First-principles data

In atom dissolved interstitially in amorphous LaAlO3, q = 0, ensemble mean over amorphous models, lowest-energy site in each by r2SCAN+rVV10 on r2SCAN geometries (remark: not checked against measurements; a learned potential made the glass; charge or spin leaves the guest in some cells) => E_sol vs. bulk In 2.24 eV, incorporation energy relative to an isolated In atom -0.41 eV
polar orthorhombic (Pca21) Hf0.75Zr0.25O2 with Si on 6.25% of the cation sites, stress-free, one quasi-random Hf23Zr7Si2O64 cell, uniform polarization reversal through the tetragonal structure by PBEsol (remark: not checked against measurements; the tetragonal structure is distorted) => energy barrier to polarisation reversal, ΔEb 25.4 meV per formula unit, total energy change on polarization reversal with the dopant configuration frozen 5.8 meV per formula unit, spontaneous polarization Ps (half the switched charge along c) 43.1 μC cm⁻²
amorphous gallium zinc oxide with an atomic Ga:Zn ratio of 5:1, O atom (bonded to 2 Ga and 1 Zn; 3.27 Å from the defect) at an O vacancy holding two H (charge 0; as two H on metals; the missing O was bonded to 3 Ga; nearest metals Ga at 1.7 Å, Ga at 1.9 Å, Ga at 2.1 Å, Zn at 2.9 Å and Ga at 3.0 Å) by LAK on r2SCAN geometries (remark: such values missed their lab check; a learned potential made the glass) => ¹⁷O NMR quadrupolar coupling parameter C_Q 5.65 MHz
otherwise H-saturated Ge(001)-2×1 with one Si surface layer, loss peak (mostly the Si-H stretch of SiH2 bonded to two Ge; the lower in wavenumber of 2 such) in the infrared difference spectrum (after less before, reacting groups only, field normal to the surface, 20 cm-1 line width) of the step Cl* + H* → HCl(g) (with both atoms from the first of two neighbouring top atoms that aren't dimerised (SiH-Cl and SiH-H); each site atom also has an outer H), simulation cell of 2.6 nm² by r2SCAN+rVV10 (remark: the product may have lower forms) => ν̃_harm 2145 cm⁻¹